DFT results

Li4FeVTe2O12 (P1); r2SCAN+U; mean atoms-in-molecules (AIM) basin volume for Li: 2.9 Å³; mean atoms-in-molecules (AIM) basin volume for Fe: 7.5 Å³; mean atoms-in-molecules (AIM) basin volume for V: 6.4 Å³; mean atoms-in-molecules (AIM) basin volume for Te: 8.7 Å³; mean atoms-in-molecules (AIM) basin volume for O: 12.8 Å³